{"formula": "beta-silicon carbide", "case": "(1 1 0) surface, 7.7 Å film, hydrogen-capped", "xc": "DFT-LDA", "E_vac − E_CBM [eV]": 3.32}
{"formula": "h-gallium(II) telluride", "case": "nanosheet, 3 layers", "xc": "PBE+D3+SOC", "E_vac − E_CBM [eV]": 4.17}
{"formula": "Zn3SO2", "sg": "No. 36", "case": "(1 1 0) surface, 5.1 Å film", "xc": "AM05", "E_vac − E_CBM [eV]": 3.91}
{"formula": "Ge3C", "sg": "P-6m2", "case": "(11-20) surface, 9.1 Å film", "xc": "PBE+D3(BJ)", "E_vac − E_CBM [eV]": 4.43}
{"formula": "Cd2Cl3Br", "sg": "No. 156", "case": "S substitutional on Br, 1 in 4", "xc": "DFT-LDA", "total magnetization of the cell [μ_B]": 0.998, "maximum atom-resolved spin moment [μ_B]": 0.355}
{"formula": "HfZr3O8", "sg": "No. 38", "case": "neutral interstitial Zr, 24-atom cell, from the pure elements", "xc": "SevenNet-0+D3(BJ) (machine-learned potential)", "defect formation energy [eV]": 3.91}
{"formula": "hexagonal-diamond germanium", "sg": "No. 194", "case": "(10-11) surface, 7.7 Å film, hydrogen-capped", "xc": "HSE06 hybrid DFT", "calculated E_gap [eV]": 1.68}
{"formula": "PtSeTe", "sg": "P3m1", "case": "(11-20) surface, 7.8 Å film", "xc": "GGA-PBE", "mean density of states in a window of roughly ±0.2 eV centred on EF [states/eV per atom]": 0.647}
{"formula": "cubic perovskite CsHgCl3", "xc": "GGA-PBE", "bulk elastic modulus [GPa]": 28}
{"formula": "PdNi2", "sg": "I4/mmm", "xc": "GGA-PBE", "elastic tensor component C12 [GPa]": 112.0, "elastic tensor component C13 [GPa]": 158.7, "elastic tensor component C33 [GPa]": 220.3, "elastic tensor component C44 [GPa]": 110.3, "maximum atom-resolved spin moment [μ_B]": 0.717, "isotropic Poisson ratio (VRH)": 0.325}
{"formula": "Si3As3N", "sg": "No. 176", "xc": "HSE06@PBE", "calculated E_gap [eV]": 0.83}
{"formula": "AlInI6O18", "sg": "P3", "xc": "DFT-LDA", "hole effective mass (harmonic mean over directions) [m₀]": 2.696}